DFT results

At the r²SCAN level, GaAl3AsSb3 in P3m1 (+1.2% uniaxial strain along [0001]) shows a mean strain normal to the load axis of -0.219 %.
According to r²SCAN, tetragonal Lu2PdAg in P4/mmm, #123 (+1.5% strain applied along the [110] axis) has a mean strain normal to the load axis of -0.464 %.
At the r2SCAN+D3(BJ) level, 3R-tantalum(IV) sulfide (-3% strain applied along the [0001] axis) shows a mean strain normal to the load axis of 0.094 %.
According to r²SCAN, rhombohedral CuPtF6 in R-3, #148 (-1% strain applied along the [0001] axis) has a mean strain normal to the load axis of 0.535 %.